| formula | symmetry | case | functional | remark | result |
|---|---|---|---|---|---|
| Ag2GeSiS4 | Pmn21 | (010) surface, 12.8 Å film | LDA | - | calculated band gap 1.62 eV |
| IrRhAl<sub>4</sub> | C2/m, monoclinic | - | r2SCAN | - | calculated band gap 0.00 eV |
| RuOsTe<sub>4</sub> | P2/m, monoclinic | (110) surface, 6.4 Å slab | r²SCAN+SOC | doubtful: it includes the strain energy of another functional's geometry | surface energy γ 0.81 J/m2 |
| YScCu | I4mm | (110) surface, 7.0 Å film | PBEsol | - | work function 3.11 eV |
| Al<sub>4</sub>Ga<sub>2</sub>PN<sub>5</sub> | C2, monoclinic | - | evGW0@r²SCAN | - | calculated band gap 1.29 eV |
| YAsS | Pnma, orthorhombic | (010) surface, 5.7 Å slab | PET-MAD-S 1.6 (machine-learned potential) | - | surface energy γ 1.45 J/m2 |
| MgBe<sub>2</sub>Te<sub>3</sub> | Cc, monoclinic | (010) surface, 6.3 Å slab | HSE06 | - | IP 5.77 eV |
| ZrPdIn<sub>5</sub> | P4/mmm, tetragonal | neutral Pd vacancy defect (Vac<sub>Pd</sub>), 28-atom supercell, referenced to the pure elements | PET-OMAD-S (machine-learned potential) | - | E<sub>form</sub> 1.28 eV |
| MoPt<sub>3</sub> | P4/mmm, tetragonal | neutral Pt on the Mo site (Pt<sub>Mo</sub>), supercell of 36 atoms | LDA | - | DOS within ~0.4 eV of E<sub>F</sub> 0.852 states/eV per atom |
| LaY<sub>3</sub>Hf<sub>2</sub>Zr<sub>2</sub>O<sub>14</sub> | C2/m, monoclinic | - | SevenNet-0 (machine-learned potential) | - | V/N 13.7 Å^3/atom |
| Ga7Te10 | R32 | Li substituting for Te (site 3 of 5), 1 in 20 | HSE06 | - | substitutional energy 0.37 eV |
| Zn3In2Ge3N8 | Pm | neutral N vacancy (site 2 of 8), 32-atom cell | PBEsol | doubtful | total spin magnetic moment of the cell 0.116 μ_B; maximum atom-resolved spin moment 0.007 μ_B |